Crystal & Space group & System & Theory & Remark & Formation energy [eV] \\
\hline
Ni5Ge2 & Cccm & neutral Ni-on-Ge antisite, 28-atom cell, Ni-rich & HSE06 & doubtful: it includes the strain energy of another functional's geometry & 1.4 \\
orthorhombic ordered Sn$_{0.25}$Ge$_{0.375}$Si$_{0.375}$ & No. 38 & neutral H at an interstitial site ($\mathrm{H_{i}}$), vs. pure elements, 32 atoms/cell & PBEsol & - & 1.1 \\
InSeS & P21/c & neutral O interstitial, 24-atom cell, from the pure elements & rev-vdW-DF2 & doubtful: it includes the strain energy of another functional's geometry & -0.9 \\
hexagonal Fe$_{3}$ZrGe$_{2}$ & No. 194 & neutral Fe vacancy (VFe) (14-fold site), vs. pure elements, 36 atoms/cell & MACE-MPA-0 (machine-learned potential) & - & 1.2 \\
rhombohedral Zn$_{6}$CdSe$_{3}$Te$_{4}$ & No. 160 & neutral Te on the Se site (TeSe) (site 1 of 3), vs. pure elements, 42 atoms/cell & rMS-RPBEl & doubtful: it includes the strain energy of another functional's geometry & 0.3 \\
cubic Pd$_{3}$YSe$_{4}$ & No. 223 & neutral Pd vacancy (VPd), vs. pure elements, 32 atoms/cell & r2SCAN-L & doubtful: it includes the strain energy of another functional's geometry & 0.2 \\
triclinic HgCuF$_{5}$ & No. 2 & neutral Hg on the Cu site (HgCu), vs. pure elements, 28 atoms/cell & BLYP & - & 0.9 \\
Ti12PtIn3 & P4/mmm & neutral Ti vacancy (site 1 of 5), 32-atom cell, from the pure elements & PET-OMAD-S (machine-learned potential) & - & 1.0 \\
Sr3Ti2AlO9 & P-3m1 & neutral O vacancy (next to 2 Ti), 45-atom cell, from the pure elements & PBEsol & - & 0.1 \\
monoclinic BiLuBa$_{2}$O$_{6}$ & No. 12 & neutral O vacancy (VO) (5-fold site), vs. pure elements, 30 atoms/cell & HSE06 & doubtful: it includes the strain energy of another functional's geometry & 2.7 \\
NaBiZr2O6 & C2/m & neutral O vacancy (3-fold site), 30-atom cell, from the pure elements & r2SCAN+D3(BJ)-ATM & - & 4.4 \\
rhombohedral ScLa$_{3}$Sr$_{3}$Se$_{8}$ & No. 166 & neutral Se vacancy (VSe) (5-fold site), vs. pure elements, 30 atoms/cell & OFR2 & doubtful: it includes the strain energy of another functional's geometry & 4.8 \\
hexagonal Ag$_{2}$V$_{3}$SbS$_{6}$ & No. 189 & neutral vanadium vacancy ($\mathrm{Vac_{V}}$), vs. pure elements, 36 atoms/cell & MS0 & doubtful: it includes the strain energy of another functional's geometry & 4.7 \\
tetragonal SnY$_{2}$CaN & No. 123 & neutral B at an interstitial site ($\mathrm{B_{i}}$), vs. pure elements, 30 atoms/cell & SevenNet-0 (machine-learned potential) & - & 1.1 \\
rhombohedral Ag$_{4}$LaMg$_{2}$Ca & No. 166 & neutral Ag vacancy (VAg) (14-fold site), vs. pure elements, 32 atoms/cell & PBEsol & - & 0.6 \\
YScN2 & Pmm2 & neutral Sc-on-Y antisite (site 3 of 4), 32-atom cell, from the pure elements & HSE06 & doubtful: it includes the strain energy of another functional's geometry & -0.3 \\
rhombohedral Mo$_{3}$Ta$_{2}$ & No. 166 & neutral Ta vacancy (VTa), 35-atom cell, Ta-rich growth conditions & WC & doubtful: it includes the strain energy of another functional's geometry & 4.7 \\
Si3Ge2Sn & Pm & neutral Ge vacancy (next to 1 Si and 3 Sn), 24-atom cell, from the pure elements & rMS-RPBEl & doubtful: it includes the strain energy of another functional's geometry & 1.3 \\
tetragonal La$_{2}$Mg$_{2}$Sb$_{2}$N & No. 139 & neutral N vacancy (VN), vs. pure elements, 35 atoms/cell & HSE06 & doubtful: it includes the strain energy of another functional's geometry & 2.0 \\
cubic Ga$_{2}$Ti$_{3}$N & No. 213 & neutral N vacancy (VN), vs. pure elements, 24 atoms/cell & PET-OMat-S (machine-learned potential) & - & 4.0 \\
tetragonal CuScY & No. 129 & neutral Cu vacancy (VCu), vs. pure elements, 24 atoms/cell & BLYP & doubtful: it includes the strain energy of another functional's geometry & 1.4 \\
Ag12In6Sn & R-3 & neutral In-on-Ag antisite (10-fold site), 38-atom cell, from the pure elements & r2SCAN+D3(BJ) & - & -0.1 \\
SnSi5C2Ge4 & P1 & neutral Si vacancy (site 3 of 5), 24-atom cell, from the pure elements & r²SCAN & - & 1.7 \\
trigonal GeSb$_{4}$S$_{7}$ & No. 164 & neutral Ge self-interstitial ($\mathrm{Ge_{i}}$), vs. pure elements, 36 atoms/cell & LDA & doubtful: it includes the strain energy of another functional's geometry & 1.3 \\